Within DD-PBE0 on HSE06 geometries, Si on Hf's site next to Ti on Hf's site in monoclinic HfO2 (P21/c) (charge +1, spin 1/2, about C1 symmetry, nucleus: Ti with 6 O at 1.81 to 2.28 Å, part of the defect, 3.16 Å from the atom with the most spin) (remark: a lower, rearranged state exists) is found to have a Voronoi spin population of the atom of 0.000 electrons.
Mg on Si's site next to interstitial F in 4H-SiC (P63mc) (4H polytype, charge 0, spin 1/2, on the quasi-cubic site of Si, about Cs symmetry, nucleus: Si with 4 C at 1.86 to 1.93 Å and 1 Mg at 2.64 Å, 1.86 Å from the atom with the most spin) was studied in HSE06, where its Voronoi spin population of the atom equals 0.011 electrons, its s contribution to the site's PAW-sphere spin magnetisation equals -0.003 electrons, its site-projected net spin of p character (PAW sphere) equals -0.007 electrons and its atomic d spin population ρ_d (PAW sphere) equals 0.014 electrons.